First-principles data

Within LDA, a (110) slab of L21 MnNi$_{2}$Al (6.1 Å thick film) is found to have a D(E) averaged from about 0.2 eV below to about 0.2 eV above E$_{F}$ of 0.638 states/eV per atom, a spin polarization around the Fermi energy of -18.15 % and a maximum local spin moment of 3.649 μB. A (010) slab of TiTaAl$_{6}$ (space group C2/m) (9.5 Å thick film) was studied in PBEsol, where its D(E) averaged from about 0.2 eV below to about 0.2 eV above E$_{F}$ equals 0.586 states/eV per atom. NbSnS2Se2 (space group Cm) was studied in PBE+D3(BJ), where its D(E) averaged from about 0.2 eV below to about 0.2 eV above E$_{F}$ equals 0.396 states/eV per atom. Within LDA, a (110) slab of B2 FeRh (6.3 Å thick film) is found to have a D(E) averaged from about 0.2 eV below to about 0.2 eV above E$_{F}$ of 1.142 states/eV per atom, a spin polarization around the Fermi energy of -32.63 % and a maximum local spin moment of 3.105 μB. Within revPBE, a (111) slab of K (space group Im$\bar{3}$m) (16.6 Å thick film) (remark: doubtful: the k-mesh, or the interpolation on it, may be too coarse) is found to have a D(E) averaged from about 0.2 eV below to about 0.2 eV above E$_{F}$ of 0.747 states/eV per atom. The (0001) surface of hcp Ag (space group P63/mmc) (21.1 Å film) was studied in SCC-DFTB (tight binding), where its D(E) averaged from about 0.2 eV below to about 0.2 eV above E$_{F}$ equals 0.344 states/eV per atom. Within PW91, a (010) slab of TiSi (space group Cmmm) (4.1 Å thick film) is found to have a D(E) averaged from about 0.2 eV below to about 0.2 eV above E$_{F}$ of 0.508 states/eV per atom. Within PBE, the (110) surface of PbGe (space group F-43m) (6.8 Å film) is found to have a D(E) averaged from about 0.2 eV below to about 0.2 eV above E$_{F}$ of 0.423 states/eV per atom. A (100) slab of Ni$_{2}$CuSn (space group Ama2) (6.4 Å thick film) was studied in PBE, where its D(E) averaged from about 0.2 eV below to about 0.2 eV above E$_{F}$ equals 0.716 states/eV per atom. A (001) slab of Ni (3.5 Å thick film) was studied in PBEsol, where its D(E) averaged from about 0.2 eV below to about 0.2 eV above E$_{F}$ equals 1.704 states/eV per atom, its spin polarization around the Fermi energy equals -77.32 % and its maximum local spin moment equals 0.713 μB. Within vdW-DF-cx, a (001) slab of Ir$_{2}$Pd$_{3}$ (space group Immm) (20.3 Å thick film) is found to have a D(E) averaged from about 0.2 eV below to about 0.2 eV above E$_{F}$ of 1.432 states/eV per atom. Within LDA, a (0001) slab of Mo$_{2}$P$_{2}$O (space group R$\bar{3}$m) (6.2 Å thick film) is found to have a D(E) averaged from about 0.2 eV below to about 0.2 eV above E$_{F}$ of 0.960 states/eV per atom. BaCo2As2 (space group I4/mmm) was studied in PBEsol, where its D(E) averaged from about 0.2 eV below to about 0.2 eV above E$_{F}$ equals 0.940 states/eV per atom, its spin polarization around the Fermi energy equals 5.95 % and its maximum local spin moment equals 0.054 μB. The (001) surface of Pt (space group Fm-3m) (9.9 Å film) was studied in PBE, where its D(E) averaged from about 0.2 eV below to about 0.2 eV above E$_{F}$ equals 1.860 states/eV per atom. A (010) slab of ordered W$_{0.5}$Mo$_{0.5}$ (space group Pmm2) (6.7 Å thick film) was studied in PBEsol, where its D(E) averaged from about 0.2 eV below to about 0.2 eV above E$_{F}$ equals 0.862 states/eV per atom. Within PBEsol, a (110) slab of TaRuNiAl (space group P4mm) (6.3 Å thick film) is found to have a D(E) averaged from about 0.2 eV below to about 0.2 eV above E$_{F}$ of 0.816 states/eV per atom. A thin (110)-oriented layer of CoNiSi$_{2}$ (approximately 9 Å in thickness, {110}-oriented with respect to the parent tetragonal axes) was studied in r²SCAN, where its D(E) averaged from about 0.2 eV below to about 0.2 eV above E$_{F}$ equals 0.527 states/eV per atom. Within LDA, a (010) slab of TaW (space group Cmme) (9.2 Å thick film) is found to have a D(E) averaged from about 0.2 eV below to about 0.2 eV above E$_{F}$ of 0.804 states/eV per atom. A (100) film of ReCoB (about 8 Å thick, with Au for the outermost Co) was studied in PBEsol, where its D(E) averaged from about 0.2 eV below to about 0.2 eV above E$_{F}$ equals 0.651 states/eV per atom. A thin (100)-oriented layer of WGeSi (~8 Å thick, outermost Ge replaced by Ta) was studied in PBEsol, where its D(E) averaged from about 0.2 eV below to about 0.2 eV above E$_{F}$ equals 0.690 states/eV per atom. Within RPBE, a (11$\bar{2}$0) slab of TaP (space group P$\bar{6}$m2) (13.1 Å thick film) is found to have a D(E) averaged from about 0.2 eV below to about 0.2 eV above E$_{F}$ of 0.406 states/eV per atom. A (010) slab of Pt$_{3}$S$_{2}$Se$_{4}$ (space group C2/m) (5.6 Å thick film) was studied in PBEsol (remark: doubtful), where its D(E) averaged from about 0.2 eV below to about 0.2 eV above E$_{F}$ equals 0.393 states/eV per atom. Within LDA, a 2D form of NbWMoS$_{6}$ (space group Cm) (2L) is found to have a D(E) averaged from about 0.2 eV below to about 0.2 eV above E$_{F}$ of 0.389 states/eV per atom. A (0001) slab of Pt$_{2}$Ga$_{3}$ (space group P$\bar{3}$m1) (15.8 Å thick film) was studied in PBEsol (remark: doubtful), where its D(E) averaged from about 0.2 eV below to about 0.2 eV above E$_{F}$ equals 0.220 states/eV per atom. Within PBE, CaCo$_{2}$Ge$_{2}$ (space group I4/mmm) is found to have a D(E) averaged from about 0.2 eV below to about 0.2 eV above E$_{F}$ of 0.466 states/eV per atom. Within PBE, a thin (100)-oriented layer of Nb$_{2}$Mo$_{3}$ (~13 Å slab cut parallel to {211} of the cubic parent structure, with Ta occupying the outermost Mo sites) is found to have a D(E) averaged from about 0.2 eV below to about 0.2 eV above E$_{F}$ of 0.871 states/eV per atom. Within rSCAN, NbSTe (space group R3m) is found to have a D(E) averaged from about 0.2 eV below to about 0.2 eV above E$_{F}$ of 1.018 states/eV per atom and an avg. Fermi velocity v$_{F}$ of 2.097 10⁵ m/s. A thin (110)-oriented layer of MoNiSi (≈10-Å-thick layer with the outermost Mo substituted by Nb, indices in the ordered crystal's lattice basis) was studied in r²SCAN, where its D(E) averaged from about 0.2 eV below to about 0.2 eV above E$_{F}$ equals 0.612 states/eV per atom, its spin polarization around the Fermi energy equals 45.89 % and its maximum local spin moment equals 1.099 μB. A (10$\bar{1}$0) slab of Nb$_{2}$AlC MAX phase (space group P6$_{3}$/mmc) (5.4 Å thick film) was studied in r²SCAN (remark: doubtful), where its D(E) averaged from about 0.2 eV below to about 0.2 eV above E$_{F}$ equals 0.479 states/eV per atom. silver subfluoride (Ag$_{2}$F) (space group P$\bar{3}$m1) was studied in PBE, where its D(E) averaged from about 0.2 eV below to about 0.2 eV above E$_{F}$ equals 0.119 states/eV per atom. A (110) slab of CuAu-type NaBi (7.2 Å thick film) was studied in PBE+D3, where its D(E) averaged from about 0.2 eV below to about 0.2 eV above E$_{F}$ equals 0.860 states/eV per atom. A (100) slab of ThPd$_{2}$Si$_{2}$ (space group I4/mmm) (6.3 Å thick film) was studied in LDA, where its D(E) averaged from about 0.2 eV below to about 0.2 eV above E$_{F}$ equals 0.582 states/eV per atom.